Calculated properties

When the InGa2AlO6 (001) surface [No. 15] (10.4 Å film) is calculated with r2SCAN meta-GGA, the ionization potential is 6.9 eV.
When the Ga2Si2O7 (110) surface [No. 12] (14.5 Å film) is calculated with r²SCAN+D4, the ionization potential is 8.3 eV.
When the (11-20) surface of AlBNP [P3m1] (7.9 Å film) is calculated with DFT-LDA, the ionization potential is 5.4 eV.
We ran HSE06 hybrid DFT on the KFeCl4 (001) surface [No. 14] (14.6 Å film) and found that its ionization potential is 8.6 eV.
When the (110) surface of BaSrTe2 [P4/mmm] (6.8 Å film) is calculated with GGA-PBEsol, the ionization potential is 4.4 eV.
When the PbTe2 (010) surface [No. 58] (11.8 Å film) is calculated with BEEF-vdW, the ionization potential is 4.4 eV.
When the CsInBr3 (010) surface [No. 2] (7.5 Å film) is calculated with TPSS, the ionization potential is 5.7 eV.
When the Li2PtF6 (100) surface [No. 136] (4.6 Å film) is calculated with HSE06 hybrid DFT, the ionization potential is 9.6 eV.
When the (100) surface of Rb2CdF2Cl2 [I4/mmm] (9.1 Å film) is calculated with GGA-PBEsol, the ionization potential is 6.1 eV.
We ran DFT-LDA on the RbSnCl3 (001) surface [No. 11] (7.8 Å film) and found that its ionization potential is 5.6 eV.
When the ThNCl (101) surface [No. 129] (10.5 Å film) is calculated with r²SCAN+D3(BJ)-ATM, the ionization potential is 4.5 eV.
We ran PBEsol+D3(BJ) on the K2Sn3Te5 (010) surface [No. 12] (9.0 Å film) and found that its ionization potential is 4.4 eV.
We ran HSE06 hybrid DFT on the Pd2TeSe2S (100) surface [No. 4] (6.1 Å film) (remark: doubtful: this k-mesh is coarse for a metal) and found that its ionization potential is 5.5 eV.
We ran HSE06+D3(BJ) on a two-dimensional crystal of InGa2Te3 [No. 8] (2 layers) and found that its ionization potential is 5.3 eV.
When the InGa2Al2N5 (110) surface [No. 107] (4.3 Å film) is calculated with DFT-LDA, the ionization potential is 4.7 eV.
When the HgZnSe2 (110) surface [No. 122] (10.4 Å film) is calculated with N12-SX, the ionization potential is 5.8 eV.